DFT results

We ran HSE06 hybrid DFT on AuCs2Br (space group R3m, #160) and found that its mean atomic volume is 50.3 A^3/atom.

We ran r2SCAN meta-GGA on AgTi2H2 (space group I4/mmm, #139) and found that its wavenumber of the lowest-lying optical phonon at the Brillouin zone centre (negative if imaginary) is 132.1 cm⁻¹.

When PdYLiGe (space group F-43m, #216) is calculated with DFT (PBEsol), the wavenumber of the lowest-lying optical phonon at the Brillouin zone centre (negative if imaginary) is 137.4 cm⁻¹ and the birefringence (n_e − n_o) is 0.000.

When GaInBP3 (space group P3m1, #156) (ε = -3% along [0001], all other strain components zero) is calculated with HSE06 hybrid DFT, the calculated smallest direct gap is 0.866 eV.

We ran r2SCAN meta-GGA on Al2ZnW (space group I-4m2, #119) (biaxially strained by +2% in the (001) plane, cell otherwise fixed) and found that its wavenumber of the lowest-lying optical phonon at the Brillouin zone centre (negative if imaginary) is 132.8 cm⁻¹.

When Tl3PS3 (space group R3m, #160) is calculated with DFT (PBEsol) (remark: doubtful), the mean clamped-ion dielectric constant is 11.35 and the directionally averaged long-wavelength refractive index is 3.369.

We ran GW (G₀W₀@r²SCAN) on Rb2H2S (space group C2/c, #15) (lattice parameters set to K2H2S values) and found that its calculated band gap is 5.57 eV.

We ran DFT (PBEsol) on Zr2Nb2VN5 (space group P3m1) and found that its heat of formation is -1.34 eV per atom.

When Zn2InZr (space group P4/mmm, #123) is calculated with optB88-vdW, the heat of formation is -0.30 eV per atom.

We ran HSE06 hybrid DFT on ZnAg2GeS4 (space group Pc, #7) (lattice parameters set to Ag2ZnSiS4 values) and found that its calculated band gap is 2.37 eV. When unstrained ZnAg2GeS4 (tetragonal, I-42m) is measured, the band gap is 2.5 eV.

When ZrYAs (space group P4/nmm, #129) is calculated with r2SCAN meta-GGA, the calculated band gap is 0.00 eV.

We ran PET-OMat-S (machine-learned potential) on Al3Ga2PtSc3 (space group P-62m, #189) and found that its elastic stiffness constant C44 is 87.92 GPa, its ν_H is 0.212, its polycrystalline longitudinal sound velocity is 5.785 km s⁻¹, its shear sound speed (polycrystalline) is 3.496 km s⁻¹ and its elastic Debye temperature θ_D is 439.7 K.

When GaAuBi2 (space group R3m) (at 6 GPa) is calculated with PET-MAD-S 1.6 (machine-learned potential), the wavenumber of the lowest-lying optical phonon at the Brillouin zone centre (negative if imaginary) is 19.79 cm⁻¹.

We ran r2SCAN meta-GGA on CoLaAs (space group I4_1md, #109) (lattice parameters set to LaRhAs values) and found that its mean nearest-neighbour (NN) spacing is 2.682 Å and its Co-site bond length averaged over the 3 nearest neighbours is 2.461 Å.

When CsRbK2I4 (space group P2/m) is calculated with HSE06 hybrid DFT, the lattice parameter a is 9.042 Å, the lattice parameter b is 5.215 Å, the unit cell dimension c is 9.076 Å, the calculated density is 3.307 g/cm³, the mean nearest-neighbour (NN) spacing is 3.637 Å and the conventional unit cell angle β is 109.4 °.

When ZrLi2KCsTe4 (space group P2, #3) (lattice parameters set to CsKLi2ZrSe4 values) is calculated with r2SCAN meta-GGA, the mean nearest-neighbour (NN) spacing is 2.897 Å and the Te-site bond length averaged over the 3 nearest neighbours is 2.702 Å.